Simulation summary

crystal  space group  case  measured  method  remark  result
SrCa  Pmmn  -  -  r²SCAN  -  mean Bader basin volume (Sr) 40.1 Å³; mean Bader basin volume (Ca) 58.8 Å³
Dy2BaSe4  Pnma, orthorhombic  -  -  r²SCAN+rVV10  -  field gradient Vzz (Ba) 2.71 ×10²¹ V/m²; field gradient's asymmetry (Ba) 0.56; quadrupole coupling size (Ba) 15.5 MHz; highest NQR line (Ba) 8.14 MHz
MnMgPbBr6  P-31c, trigonal  -  -  r²SCAN+U+rVV10  -  field gradient Vzz (Mn) 0.159 ×10²¹ V/m²; field gradient's asymmetry (Mn) 0.00; quadrupole coupling size (Mn) 1.27 MHz; highest NQR line (Mn) 0.381 MHz; field gradient Vzz (Br) -17.4 ×10²¹ V/m²; field gradient's asymmetry (Br) 0.59
cubic Laves phase Rh2Y  -  -  -  r²SCAN  -  states at the Fermi level 0.48 per eV per atom
IrLaBa2O6  C2/m, monoclinic  -  -  r²SCAN  -  net magnetic moment 0.20 μB/atom
Sn4Pd15V  P4/mmm, tetragonal  -  -  r²SCAN  -  formation energy -0.45 eV/atom
Rh12CaB6  R-3m, rhombohedral  -  -  r²SCAN  -  field gradient Vzz (Ca) -1.43 ×10²¹ V/m²; field gradient's asymmetry (Ca) 0.00; quadrupole coupling size (Ca) 1.41 MHz; highest NQR line (Ca) 0.303 MHz; field gradient Vzz (B) 0.61 ×10²¹ V/m²; field gradient's asymmetry (B) 0.76
Y3CuGa3Sn2  P-62m  -  -  r²SCAN  -  interband ε2 (3 eV) 16; interband ε2 (5 eV) 6.4
NpBa2Tl3S6  C2/m, monoclinic  -  -  r²SCAN+rVV10  -  nearest neighbours (Np–S) 2.60 Å; nearest neighbours (Tl–S) 3.03 Å; nearest neighbours (Ba–S) 3.11 Å
RuCa2BaO5  Immm, orthorhombic  Ru-99 Moessbauer spectrometry  -  r²SCAN  -  isomer shift against Ru metal (Ru) -0.24 mm/s; quadrupole coupling (Ru) -0.80 mm/s; field gradient Vzz (Ru) -10.3 ×10²¹ V/m²; field gradient's asymmetry (Ru) 0.39
Rh6NiMo2  C2/m, monoclinic  -  -  r²SCAN  -  nearest neighbours (Mo–Rh) 2.61 Å; nearest neighbours (Ni–Rh) 2.61 Å; nearest neighbours (Rh–Rh) 2.66 Å
Nb (niobium metal)  Im-3m, cubic  -  transverse speed of sound 2.092 km/s (293 K), Debye temperature 276 K (calorimetric, limit T to 0 K)  r²SCAN  metallic, and in good metals electrons carry most of the heat  electronic thermal conductivity by Wiedemann Franz at 300 K 38 W/(m K); transverse sound speed 1.67 km/s; mean sound speed 1.90 km/s; Debye temperature 216 K; minimum lattice thermal conductivity 0.67 W/(m K)
LiK2GeBr5  Cmc2_1, orthorhombic  -  -  r²SCAN+rVV10  -  electrons per atom (filled shells, K 3p) 6.0; band centre from the valence band top (filled shells, K 3p) -12.46 eV; electrons per atom (filled shells, Ge 4s) 2.0; band centre from the valence band top (filled shells, Ge 4s) -6.06 eV; electrons per atom (filled shells, Ge 4p) 1.6; electrons per atom (filled shells, Br 4p) 5.6
Zn4Ag2Mg  Cm, monoclinic  -  -  r²SCAN  -  plasma frequency 6.35 eV; rms Fermi velocity 10.1 ×10⁵ m/s; resistivity times mean free path 13.1 ×10⁻¹⁶ Ω m²; lowest plasma frequency 5.57 eV; highest plasma frequency 6.93 eV; resistivity times mean free path along best axis 11.4 ×10⁻¹⁶ Ω m²
Ga2AgIr2  P4/mbm, tetragonal  -  -  r²SCAN  -  interband ε2 (0.5 eV) 51; interband ε2 (0.75 eV) 41; interband ε2 (1 eV) 29; interband ε2 (1.25 eV) 24; interband ε2 (1.5 eV) 21; interband ε2 (2 eV) 13
C-type iron(III) metaphosphate  -  -  -  r²SCAN+U  -  net magnetic moment 0.00 μB/atom
TlNa4Br5  Immm, orthorhombic  -  -  r²SCAN+rVV10  -  electron density of states mass 1.9 m_e; effective density of conduction states at 300 K 6.4e+19 per cm³; distance to the next conduction band 0.76 eV; hole mass 0.66 m_e; hole density of states mass 4.1 m_e; effective density of valence states at 300 K 2.1e+20 per cm³
NiCrV2  P4/mmm, tetragonal  -  -  r²SCAN  -  electrons per atom (filled shells, V 3d) 3.9; band centre from the Fermi level (filled shells, V 3d) -2.00 eV; electrons per atom (filled shells, Cr 3d) 5.2; band centre from the Fermi level (filled shells, Cr 3d) -1.97 eV; electrons per atom (filled shells, Ni 3d) 8.7; band centre from the Fermi level (filled shells, Ni 3d) -2.83 eV
CoLa2  C2/m, monoclinic  -  -  r²SCAN  -  mean Bader basin volume (La) 32.0 Å³; mean Bader basin volume (Co) 21.8 Å³
La2CuSbS5  Ima2  -  -  r²SCAN  -  band centre from the valence band top (filled shells, Sb 5s) -8.57 eV; electrons per atom (filled shells, Sb 5p) 2.4; electrons per atom (filled shells, S 3p) 4.7; band centre from the valence band top (filled shells, S 3p) -2.67 eV
RhMnCuO6  C2/c, monoclinic  -  -  r²SCAN+U  -  mean Bader charge (Cu) 1.36 e; mean Bader charge (Mn) 2.02 e; mean Bader charge (Rh) 1.90 e; mean Bader charge (O) -0.88 e
MgBaS2  Cmcm, orthorhombic  -  -  r²SCAN+rVV10  elastically unstable  elastic constant (C11) 107 GPa; elastic constant (C12) 45.9 GPa; elastic constant (C13) 25.0 GPa; elastic constant (C22) 95.8 GPa; elastic constant (C23) 27.6 GPa; elastic constant (C33) 75.8 GPa
AlCuPtPd  Pmmm, orthorhombic  -  -  r²SCAN  -  volume 13.7 Å³/atom
CuLi2Br3  Imm2, orthorhombic  -  -  r²SCAN  -  distance to the next valence band 0.10 eV
MoTi2Si  P4/mmm, tetragonal  -  -  r²SCAN  -  absorption of a small sphere in water (400 to 700 nm) 9.4 μm²/μm³; absorption of a small sphere in water (700 to 1350 nm) 3.9 μm²/μm³
Rh4CaSr2Sb3  P-4m2, tetragonal  -  -  r²SCAN  -  colour CIELAB (L*) 75; colour CIELAB (a*) 2; colour CIELAB (b*) 8; colour CIELAB (C*) 8
La8ZnBi5  I-4  -  -  r²SCAN+rVV10  -  electrons per atom (filled shells, Bi 6s) 1.6; band centre from the Fermi level (filled shells, Bi 6s) -10.92 eV; electrons per atom (filled shells, Bi 6p) 3.6; band centre from the Fermi level (filled shells, Bi 6p) -2.51 eV
SrBi2As2  R-3m  -  -  r²SCAN+rVV10  -  formation energy -0.43 eV/atom
Sc2PdBaSe4  Cmcm, orthorhombic  -  -  r²SCAN  -  volume 23.9 Å³/atom
Nb2HfAs  Cmcm, orthorhombic  -  -  r²SCAN  -  mean Bader charge (Hf) 1.16 e; mean Bader charge (Nb) 0.24 e; mean Bader charge (As) -1.65 e
Zn4RuNi5  P4/mmm, tetragonal  -  -  r²SCAN  -  formation energy -0.16 eV/atom
Ga2CuSe4  I-42m, tetragonal  -  -  r²SCAN  -  wavelength (dip in reflectance) 680 nm; reflectance (dip in reflectance) 12 %